{"formula": "reaction Cu(Me-amd)* → Cu* + Me-amd* on Al-terminated θ-CuAl2(001) precovered with 6.8 CH3 per nm²", "case": "1.46 nm² cell, Me-amd: N,N'-dimethylacetamidinate", "xc": "harmonic transition-state theory on r2SCAN+rVV10//rev-vdW-DF2", "remark": "the same calculation in rev-vdW-DF2 missed its lab check on clean surfaces' barriers; the saddle has no imaginary mode on a rigid slab; the surface itself rearranges; the layer rearranges into a higher form than its reference, and a lower one may exist; may be too fast, as any rise to the separated fragments isn't counted", "log10 of the probability of reaction per impinging gas molecule at 300 °C, provided the layer does not block it": 0.0}
{"formula": "HfO2", "sg": "Pca21", "case": "W on Hf's site, charge -2, spin 1, about C1 symmetry, nucleus: W with 6 O at 2.09 to 2.32 Å and 1 Hf at 2.88 Å, part of the defect and with the most spin", "xc": "DD-PBE0 on HSE06 geometries", "remark": "this charge is never the stable one; the electron may be partly the host's own", "spin density integrated over the atom's Voronoi cell [electrons]": 1.542}
{"formula": "α-Al2O3", "sg": "R-3c", "case": "Au on Al's site, charge -1, spin 1/2, about C1 symmetry, nucleus: Al with 6 O at 1.84 to 2.01 Å, 2.86 Å from the atom with the most spin", "xc": "DD-PBE0 on HSE06 geometries", "remark": "the isotropic part lacks core polarization", "isotropic component of the aluminum-27 hyperfine interaction [MHz]": -6.08, "²⁷Al anisotropic hyperfine constant b (A∥ = a + 2b) [MHz]": 0.51}
{"formula": "Ru", "sg": "P63/mmc", "case": "free-standing 1.17 nm thick (10-10) film, 10 atomic layers, both faces Ru-terminated and cut 0.78 Å above the next layer, with 8.7 Cl atoms/nm² adsorbed in an ordered layer on the top face, 300 K, current along [1-210]", "xc": "PBEsol on rescaled r2SCAN geometries", "remark": "not checked against measurements; functionals differ widely on its moments; the adsorbed atoms are so close that they probably repel and overlap", "Sharvin conductance per width GSh/W at a Fermi-level offset of -0.2 eV [G₀/nm]": 18.4, "Sharvin conductance per width GSh/W at a Fermi-level offset of -0.1 eV [G₀/nm]": 17.5, "Sharvin conductance per width GSh/W at a Fermi-level offset of +0.1 eV [G₀/nm]": 18.6, "Sharvin conductance per width GSh/W at a Fermi-level offset of +0.2 eV [G₀/nm]": 18.9}
{"formula": "interstitial O near the interface of amorphous Al2O3 on amorphous InGaZn4O7", "case": "0.1 Å into the amorphous Al2O3 from interface 1, bonded to 2 O at charge +2, bonded to 2 Al + 3 Zn at charge -2", "xc": "DFT-HSE06", "remark": "one site in one model; a metastable level; the glass itself may hold the carrier; its depth differs with its charge; this method missed its lab check", "E(+2/+1) − EV, with EV of amorphous InGaZn4O7 [eV]": 0.72, "EC − Et (+2/+1, a-InGaZn4O7) [eV]": 1.76, "E(+2/+1) − EV, with EV of amorphous Al2O3 [eV]": 0.58, "EC − Et (+2/+1, a-Al2O3) [eV]": 4.86}
{"formula": "adsorbate-free β-Ga2O3(010)", "case": "O atom (bonded to C, and to Ga of the surface; accepting an H bond from O) of intact adsorbed hexafluoroacetylacetone (enol), areal coverage of 0.73 per square nanometer", "xc": "HSE06 ΔSCF on r2SCAN+rVV10 geometries", "remark": "its lab check passed, but had no case like this; the surface is metastable, as it has a lower form; at best metastable, as a reacted form is lower; a bond of the surface opens", "EB(O 1s) (adsorbate-free surface E_vac = 0, calibrated to one experimental line) [eV]": 538.36, "O 1s binding energy shift relative to the substrate peak [eV]": 2.07}
{"formula": "Ge(111), with one H on each top Ge atom", "case": "etch step (*Ge)Ge(OH)3 + H2O(g) → *GeH + Ge(OH)4(g) (H2O breaking the last Ge-Ge back bond), 1.25 nm² cell", "xc": "transition-state theory on RPBE//r2SCAN+rVV10", "remark": "r2SCAN+rVV10 missed its lab check on barriers", "log10 of the elementary-step rate per free surface site in s⁻¹ from the gas at p = 1 Torr and T = 25 °C": -23.6, "log10 of the elementary-step rate per free surface site in s⁻¹ from the gas at p = 1 Torr and T = 250 °C": -12.6, "log10 of the elementary-step rate per free surface site in s⁻¹ from the gas at p = 1 Torr and T = 600 °C": -6.7, "log₁₀[k(25 °C)/s⁻¹] for reaction from the adsorbed complex": -15.2}
{"formula": "Si(OH)3-H + H2O2 + F⁻ reaction in water oxidizing the Si-H bond", "case": "1 mol dm⁻³ preassociated etchant, 3 further water molecules treated explicitly, oxidation in more than one elementary step", "xc": "DLPNO-CCSD(T)/CBS//B3LYP-D4 plus ωB97M-V/SMD solvation", "remark": "this method missed its lab check", "relative Gibbs energy of the pre-reactive complex (25 °C, separated reactants as zero) [kJ mol⁻¹]": 6.9, "relative Gibbs free energy of TS1 (Si-O bond forming and 3 H transfers, 25 °C, separated reactants set to zero) [kJ mol⁻¹]": 87.4, "G_rel of the intermediate (adduct, 25 °C, separated reactants as reference) [kJ mol⁻¹]": 49.7, "ΔG(25 °C) for separated reactants → TS2 (Si–H and O–O cleavage with H–O formation and H transfer) [kJ mol⁻¹]": 90.3, "product-complex free energy at 25 °C, referenced to the free reactants [kJ mol⁻¹]": -451.7}